Computed values

r2SCAN+rVV10 predicts that a rearranged form of fluorinated wurtzite ZnO(10-10), with F, after adsorbing 4.5 HF per nm² (1.34 nm² cell) (remark: a rebuilt layer, which a real surface needn't reach; from a provisional projection) has a mean F-Zn ICOHP for added F bonded to 2 Zn of -1.62 eV and a mean fluorine–zinc bond order (ICOBI) for added fluorine bound to 2 Zn of 0.18.